DFT results

Within r²SCAN+rVV10, monoclinic (P21/c) HfO2 with Al on 6.25% of the cation sites and compensating vacancies on 1.56% of the O sites, with the dopants filling adjacent cation planes in turn, normal to the polar phase's c axis (stress-free, Hf30Al2O63 cell) (remark: not checked against measurements) is found to have an energy relative to the polar Pca21 phase of -36.5 meV per formula unit.